DFT results

| Compound | System | Functional | Remark | Minimum F-Zn distance between adsorbate F and surface Zn [Å] |
|---|---|---|---|---|
| F2 adsorbed on bare wurtzite-phase ZnO(10-10) | coverage 0.75 per nm², reacted: split into 2 × F (on Zn), 1 F-F bond opened | r²SCAN+rVV10 | the gap nearly closes, so it's sensitive to the cell and method | 1.98 |